Computed values

Calculations on a Zn atom (bonded to 5 O; 3.78 Å from the defect) at an O vacancy holding one H (charge +1; as H on metal; the missing O was bonded to 3 In and 1 Ga; nearest metals Ga at 1.9 Å, In at 2.2 Å, In at 2.4 Å, In at 2.6 Å and Ga at 3.6 Å) in amorphous InGaZnO4 with r²SCAN (remark: such values missed their lab check; a learned potential made the glass; the sign means little, as η is near 1) yield a quadrupole coupling C_Q of ⁶⁷Zn of -13.2 MHz and a field-gradient asymmetry η of 0.90.
With r²SCAN, we obtain for a Zn atom (bonded to 4 O; 3.38 Å from the defect) at interstitial H (charge -1; as H on metal; nearest metals Ga at 1.6 Å, Ga at 2.5 Å, Zn at 2.8 Å, Zn at 2.9 Å and Zn at 3.4 Å) in amorphous In-Ga-Zn oxide (In:Ga:Zn = 1:3:2) (remark: such values missed their lab check; a learned potential made the glass; usually not the lowest form at this charge; includes a lasting rearrangement of the glass) a quadrupole coupling C_Q of ⁶⁷Zn of -18.2 MHz and a field-gradient asymmetry η of 0.88.
Calculations on a Zn atom (bonded to 4 O at 1.95 to 2.06 Å) in In-Zn-O in the amorphous phase (In:Zn at. ratio 1:5) (melt-quench model no. 2, without defects) with HSE06 on r2SCAN geometries (remark: such values missed their lab check; a learned potential made the glass) yield a quadrupole coupling C_Q of ⁶⁷Zn of 9.3 MHz.
Calculations on a Zn atom (bonded to 4 O; 3.83 Å from the defect) at an O vacancy holding one H (charge +1; as H on metal; the missing O was bonded to 3 Ga; nearest metals Ga at 1.7 Å, Ga at 2.0 Å, Ga at 2.7 Å, Zn at 3.2 Å and Zn at 3.2 Å) in Ga-Zn-O in the amorphous phase (Ga:Zn at. ratio 1:1) with LAK on r2SCAN geometries (remark: such values missed their lab check; a learned potential made the glass) yield a quadrupole coupling C_Q of ⁶⁷Zn of -25.0 MHz.
Calculations on a Zn atom (bonded to 4 O; 2.64 Å from the defect) at interstitial H (charge +1; as a hydroxyl; nearest metals Zn at 2.4 Å, Zn at 2.5 Å, Zn at 2.5 Å, Zn at 2.6 Å and Ga at 2.8 Å) in a-InGaZnO (In:Ga:Zn = 1:3:6) with LAK on r2SCAN geometries (remark: such values missed their lab check; a learned potential made the glass) yield a quadrupole coupling C_Q of ⁶⁷Zn of 28.8 MHz.
With LAK on r2SCAN geometries, we obtain for a Zn atom (bonded to 4 O; 3.92 Å from the defect) at interstitial H (charge -1; as H on metal; nearest metals In at 1.8 Å, In at 2.0 Å, Zn at 3.0 Å, Zn at 3.0 Å and Zn at 3.2 Å) in a-InGaZnO (In:Ga:Zn = 1:1:4) (remark: such values missed their lab check; a learned potential made the glass; usually not the lowest form at this charge; includes a lasting rearrangement of the glass) a quadrupole coupling C_Q of ⁶⁷Zn of 25.4 MHz.
With r²SCAN, we obtain for a Zn atom (bonded to 4 O; 2.37 Å from the defect) at an O vacancy holding two H (charge +2; as one H on metal and a hydroxyl; the missing O was bonded to 1 In, 1 Ga and 2 Zn; nearest metals Zn at 1.7 Å, Ga at 2.0 Å, Zn at 2.1 Å, In at 3.0 Å and Ga at 3.4 Å) in amorphous In-Ga-Zn oxide (In:Ga:Zn = 3:1:2) (remark: such values missed their lab check; a learned potential made the glass; includes a lasting rearrangement of the glass) a quadrupole coupling C_Q of ⁶⁷Zn of -22.2 MHz and a field-gradient asymmetry η of 0.56.
With HSE06 on r2SCAN geometries, we obtain for a Zn atom (bonded to 4 O; to 5 O without the defect; 2.29 Å from the defect) at an O vacancy holding one H (charge -1; as H on metal; the missing O was bonded to 1 In, 1 Ga and 2 Zn; nearest metals In at 1.8 Å, Zn at 2.0 Å, Zn at 2.3 Å, Ga at 2.7 Å and Ga at 3.5 Å) in amorphous In-Ga-Zn oxide (In:Ga:Zn = 2:1:1) (remark: such values missed their lab check; a learned potential made the glass; it may ionize in a larger cell; metals trap two of the electrons, and in HSE06 such forms are almost never as stable as charge +1) a quadrupole coupling C_Q of ⁶⁷Zn of -23.8 MHz.
Calculations on a Zn atom (bonded to 4 O; 3.25 Å from the defect) at an O vacancy holding two H (charge 0; as two H on metals; the missing O was bonded to 1 In and 3 Zn; nearest metals Zn at 2.1 Å, Zn at 2.1 Å, Zn at 2.3 Å, In at 2.3 Å and Zn at 3.2 Å) in In-Zn-O in the amorphous phase (In:Zn at. ratio 1:3) with r²SCAN (remark: such values missed their lab check; a learned potential made the glass) yield a quadrupole coupling C_Q of ⁶⁷Zn of 17.1 MHz and a field-gradient asymmetry η of 0.54.
With r²SCAN, we obtain for a Zn atom (bonded to 3 O; to 4 O without the defect; 1.92 Å from the defect) at an O vacancy (charge 0; the missing O was bonded to 1 In, 1 Ga and 2 Zn; nearest metals Ga at 1.7 Å, Zn at 1.9 Å, Zn at 2.0 Å, In at 2.9 Å and Ga at 3.2 Å) in a-InGaZnO (In:Ga:Zn = 4:2:3) (remark: such values missed their lab check; a learned potential made the glass) a quadrupole coupling C_Q of ⁶⁷Zn of 27.4 MHz and a field-gradient asymmetry η of 0.48.
With HSE06 on r2SCAN geometries, we obtain for a Zn atom (bonded to 5 O at 1.99 to 2.10 Å) in a-InGaZnO (In:Ga:Zn = 5:1:6) (melt-quench model no. 3, without defects) (remark: such values missed their lab check; a learned potential made the glass) a quadrupole coupling C_Q of ⁶⁷Zn of 23.0 MHz.